Simulation summary

X2-yttrium monosilicate [C2/c, monoclinic], biaxial ε_∥ = -1%, (001) plane
functional: DFT (r2SCAN)
strain energy per atom: 2.185 meV per atom
⟨σ_∥⟩ (tension positive): -2.315 GPa

CaIrO3-type magnesium metagermanate, biaxial ε_∥ = +1%, (001) plane
functional: LAK
strain energy per atom: 2.166 meV per atom
⟨σ_∥⟩ (tension positive): 4.175 GPa

monoclinic Ga2Al4P3As3 [Pm, monoclinic], biaxial ε_∥ = -1.5%, (001) plane
functional: MACE-MPA-0+D3(BJ) (machine-learned potential)
strain energy per atom: 5.486 meV per atom
⟨σ_∥⟩ (tension positive): -2.773 GPa

rhombohedral NaLiGeTeO6 [R3, rhombohedral], biaxial ε_∥ = +1%, (0001) plane
functional: DFT (PBEsol)
strain energy per atom: 2.085 meV per atom
⟨σ_∥⟩ (tension positive): 3.134 GPa

trigonal Hg3Zn5S5Se3 [P3m1, trigonal], biaxial ε_∥ = +1%, (0001) plane
functional: Stillinger-Weber (force field)
strain energy per atom: 1.655 meV per atom
⟨σ_∥⟩ (tension positive): 1.163 GPa

monoclinic ordered Sn0.25Si0.75O2 [C2, monoclinic], biaxial ε_∥ = +3%, (001) plane
functional: MACE-MPA-0+D3(BJ) (machine-learned potential)
remark: doubtful: the cell's symmetry or starting geometry may have kept it from a lower structure
strain energy per atom: 2.838 meV per atom

tetragonal ordered InSb0.5As0.5 [P-4m2, tetragonal], under uniaxial strain of +0.5% in the [110] direction
functional: SevenNet-l3i5+D3(BJ) (machine-learned potential)
strain energy per atom: 0.075 meV per atom
stress along the uniaxial loading direction (positive for tension): 0.154 GPa

trigonal Fe7Co2 [P-3m1, trigonal], biaxial ε_∥ = +1.5%, (0001) plane
functional: EAM (force field)
strain energy per atom: 6.048 meV per atom
⟨σ_∥⟩ (tension positive): 5.442 GPa

monoclinic TlCu3Se2 [C2/m, monoclinic], biaxial ε_∥ = -1.5%, (001) plane
functional: PET-MAD-S 1.6 (machine-learned potential)
strain energy per atom: 1.743 meV per atom
⟨σ_∥⟩ (tension positive): -0.961 GPa

sphalerite zinc telluride, shear strain of +1.12% between the [110] and [001] directions
functional: MACE-MPA-0 (machine-learned potential)
strain energy per atom: 0.337 meV per atom
shear stress τ: 0.320 GPa

monoclinic Mg6Zn3HgS2Te8 [Cm, monoclinic], biaxial ε_∥ = +2%, (100) plane
functional: DFT (r2SCAN)
strain energy per atom: 3.957 meV per atom
⟨σ_∥⟩ (tension positive): 0.966 GPa

tetragonal UPt2In [I4/mmm, tetragonal], under biaxial strain of +3% in the (001) plane, other dimensions fixed
functional: MACE-MPA-0 (machine-learned potential)
strain energy per atom: 28.36 meV per atom
⟨σ_∥⟩ (tension positive): 6.979 GPa

orthorhombic TiMoGe [Pnma, orthorhombic], under uniaxial strain of +2% in the [010] direction, other dimensions fixed
functional: PET-OMat-S (machine-learned potential)
strain energy per atom: 4.364 meV per atom
stress along the uniaxial loading direction (positive for tension): 4.294 GPa

tetragonal ordered Cd0.2Zn0.8O [I4/mmm, tetragonal], biaxial ε_∥ = +1%, (001) plane
functional: DFT (r2SCAN)
strain energy per atom: 1.275 meV per atom
⟨σ_∥⟩ (tension positive): 1.888 GPa

hexagonal LaZnAl [P6_3mc, hexagonal], shear strain of +2.25% between the [11-20] and [1-100] directions
functional: PET-OMat-S (machine-learned potential)
strain energy per atom: 1.343 meV per atom
shear stress τ: 0.793 GPa

WV4 [I4/m], +2% biaxial strain in the (001) plane
functional: PET-OMAD-S (machine-learned potential)
strain energy per atom: 7.401 meV per atom
⟨σ_∥⟩ (tension positive): 4.451 GPa

triclinic C4H8N10O8 [P-1, triclinic], biaxial ε_∥ = +0.8%, (010) plane
functional: rVV10
strain energy per atom: 0.109 meV per atom
⟨σ_∥⟩ (tension positive): 0.221 GPa

Zr2GeC MAX phase, biaxial ε_∥ = +1.5%, (0001) plane
functional: PET-OMAD-S (machine-learned potential)
strain energy per atom: 5.978 meV per atom
⟨σ_∥⟩ (tension positive): 3.868 GPa

Mn2MoN [R3m], +2% biaxial strain in the (11-20) plane, other dimensions held
functional: DFT (r2SCAN)
remark: doubtful
strain energy per atom: 10.18 meV per atom
⟨σ_∥⟩ (tension positive): 7.045 GPa

monoclinic Cd3S2Te [Cm, monoclinic], biaxial ε_∥ = +4.5%, (001) plane
functional: PET-OMat-S (machine-learned potential)
strain energy per atom: 28.54 meV per atom
⟨σ_∥⟩ (tension positive): 3.270 GPa

tetragonal YTi2N3 [I4/mmm, tetragonal], under biaxial strain of +2% in the (001) plane, other dimensions fixed
functional: DFT (PBEsol)
strain energy per atom: 14.25 meV per atom
⟨σ_∥⟩ (tension positive): 10.02 GPa

orthorhombic Ti6W5Al [Immm, orthorhombic], under uniaxial strain of -3% in the [100] direction
functional: PET-OMat-S (machine-learned potential)
strain energy per atom: 4.024 meV per atom
stress along the uniaxial loading direction (positive for tension): -2.636 GPa

CdHg2ZnTe4 [I-4], +1.6% biaxial strain in the (001) plane, other dimensions held
functional: DFT (PBEsol)
strain energy per atom: 4.354 meV per atom
⟨σ_∥⟩ (tension positive): 1.375 GPa

rhombohedral La5Y3Sb8 [R-3m, rhombohedral], biaxial ε_∥ = +1.5%, (0001) plane
functional: DFT (PBEsol)
strain energy per atom: 3.345 meV per atom
⟨σ_∥⟩ (tension positive): 1.196 GPa